Calculated properties

NiSi2 [Fm-3m], (111) surface, 12.6 Å film by DFT (PBEsol) (remark: doubtful: it includes the strain energy of another functional's geometry) => surface energy 1.21 J/m²
Ba-122 (barium iron arsenide), (100) surface plane, film thickness 5.9 Å by DFT (PBEsol) => surface energy 1.33 J/m²
(11-20) rhombohedral Li3InGa surface [R3m, rhombohedral], film thickness 6.8 Å by DFT (PBEsol) => surface energy 0.79 J/m²
(11-20) trigonal ordered In0.5Al0.5Sb surface [P3m1, trigonal], film thickness 8.9 Å by PET-OMat-S (machine-learned potential) => surface energy 0.37 J/m²